DFT results

compound  space group  case  theory  remark  result
orthorhombic antipolar Hf₀.₅Zr₀.₅O₂ (space group No. 61, Pbca) containing bismuth on 12.5% of its cation sites and charge-balancing oxygen vacancies on 3.12% of its O sites  -  0 GPa, Hf₁₄Zr₁₄Bi₄O₆₂ quasirandom supercell, single configuration  DFT (LDA)  not checked against measurements  energy relative to the polar Pca21 phase -4.9 meV per formula unit
gas-phase PF₃⁺ formation via e⁻ + Ni(CO)₃(PF₃) → Ni(CO)₃ + PF₃⁺ + 2e⁻  -  -  B2GP-PLYP-D3(BJ)//ωB97X-D3(BJ)  not checked against measurements  thermochemical threshold energy at 0 K 12.85 eV
SiH₂N(CH₃)₂ on Si-terminated TaSi₂(10-12)  -  -  rev-vdW-DF2  this method missed its lab check  formation energy (against CH4(g), NH3(g), SiH4(g) and H2(g)) -0.11 eV
pristine Ru(0001)  -  reaction MoOF4 → MoF4* + O*, 1.01 nm² slab cell, gas phase at 10 Pa  transition-state theory on r2SCAN+rVV10  this method missed its lab check on sticking probabilities; a lower path may exist; a structure isn't fully relaxed; an unconfirmed saddle; its electronic state is in doubt; the adsorbed molecule has a nearly broken bond; the product can fall back, so it assumes a further step that takes 1 s; with estimated vibrations  log10 of the net rate per site in s⁻¹, ignoring competing reactions (150 °C) -2.0; log10 of the net rate per site in s⁻¹, ignoring competing reactions (250 °C) -1.5; log10 of the net rate per site in s⁻¹, ignoring competing reactions (350 °C) -1.2; log10 of the net rate per site in s⁻¹, ignoring competing reactions (450 °C) -0.9
initially bare bixbyite In2O3(111), after adsorbing 6.8 HF per nm²  -  1.78 nm² cell  r2SCAN+rVV10  a rebuilt layer, which a real surface needn't reach  shift of the vacuum level from the unmodified surface (against the potential deep in the slab) 0.04 eV
decomposition of adsorbed SiHCH₃ to adsorbed CH₃ and adsorbed SiH on Ni/Si-terminated NiSi(111)  -  -  optB88-vdW//rev-vdW-DF2  the same calculation in rev-vdW-DF2 missed its lab check  activation barrier from the adsorbed reactant 1.07 eV
ZnS  F-43m  (111) CTB, rotation-type twin  LDA on r2SCAN geometries  not checked against measurements  fault energy 7.6 mJ/m²
bare Cu(111) surface  -  C atom (bonded to H and 2 N; C-N 1.32 to 1.34 Å) of intact adsorbed 1,2,4-triazole, adsorption density 1.14 nm⁻²  r2SCAN ΔSCF on r2SCAN+rVV10 geometries  not checked against measurements; a charge-transfer final state, so the main line may lie higher  core-level C 1s binding-energy shift (relative to C bonded to H and 2 N in gaseous triazole, 1.32 and 1.34 Å from its heavy neighbours, after adding the adsorbate-free surface's work function) -1.35 eV; final-state (screening) part of the C 1s shift (relative to C bonded to H and 2 N in gaseous triazole, 1.32 and 1.34 Å from its heavy neighbours, after adding the adsorbate-free surface's work function) -2.70 eV
bare Ir(111) surface  -  Hf atom (in Cl3Hf; bonded to 3 Cl, and to 3 Ir of the surface) of the adsorbed product of the step HfCl4 → HfCl3* + Cl*, adsorption density 0.98 nm⁻²  PBEsol ΔSCF on r2SCAN+rVV10 geometries  its lab check passed, but had no case like this; its calibration, in a metal, may not carry over; the product may have lower forms; less sure for a transition metal in a compound  core-level Hf 4f7/2 binding energy (from the Fermi level, calibrated to one measured line) 15.40 eV
one Bi atom on free-standing monolayer 1H-WSe2 with a vacancy of one W and three of its Se neighbours (cut from the upper face)  -  -  r2SCAN+rVV10  this method missed its lab check  binding energy (at its deepest site, against the free atom, positive if bound) 2.41 eV; energy relative to the free atom (at the transition state for passing through) -0.96 eV; energy relative to bulk Bi (at its deepest site) 0.13 eV; energy relative to bulk Bi (at the transition state for passing through) 1.59 eV; energy relative to an adatom on the pristine sheet (at its deepest site) -2.12 eV; energy relative to an adatom on the pristine sheet (at the transition state for passing through) -0.67 eV
gaseous MoO2Cl2(OMe2)⁻  -  doublet, in loosely held pieces, anion of: dichloro(dimethyl ether)dioxomolybdenum  ωB97X-D3(BJ)  -  Hirshfeld charge on the Mo atom 0.66 e; Hirshfeld charge on each Cl atom -0.34 e; Hirshfeld spin population on the Mo atom 0.79; Hirshfeld spin population on each Cl atom 0.07
gaseous GaS  -  name: gallium monosulfide  ωB97X-D3(BJ)  -  Hirshfeld charge on the Ga atom 0.35 e; Hirshfeld charge on the S atom -0.35 e; Hirshfeld spin population on the Ga atom 0.58; Hirshfeld spin population on the S atom 0.41
isolated neutral Sr–Cs diatomic system  -  lowest state found, referenced to the free atoms  scalar-relativistic CCSD(T)  not checked against measurements  interaction energy (4.4 Å apart) -0.037 eV
amorphous InGaZnO4 of low density (5.53 g/cm³)  -  O atom (bonded to 1 In, 2 Ga and 1 Zn; 3.48 Å from the defect) at an O vacancy holding two H (charge 0; as two H on metals; the missing O was bonded to 2 In and 1 Zn; nearest metals In at 2.0 Å, Zn at 2.1 Å, In at 2.1 Å, Zn at 3.6 Å and Zn at 3.6 Å)  DFT (r2SCAN)  such values missed their lab check; a learned potential made the glass  quadrupole coupling C_Q of ¹⁷O -1.40 MHz; field-gradient asymmetry η 0.86
amorphous In-Zn-O with In:Zn = 1:2  -  Zn atom (neighbours O at 1.91, 1.92 and 2.10 Å; nearest metal Zn at 2.78 Å; 1.91 Å from the defect) at an O vacancy (charge +1; the missing O was bonded to 1 In and 2 Zn; nearest metals Zn at 1.9 Å, Zn at 1.9 Å, In at 2.1 Å, Zn at 3.3 Å and Zn at 3.4 Å)  DFT (r2SCAN)  a learned potential made the glass; this form is never the stable one in HSE06  net s spin on the atom (in its PAW sphere) 0.028 electrons; net p spin on the atom (in its PAW sphere) 0.033 electrons; net d spin on the atom (in its PAW sphere) 0.004 electrons
monoclinic HfO₂  P2₁/c  Pd-for-Hf substitution, each chemical potential set to the energy per atom of the pure element  hybrid DFT (HSE06)  a hybrid suits this metal reservoir poorly; not checked against measurements  formation energy with Fermi level at valence band top (charge -4) 25.59 eV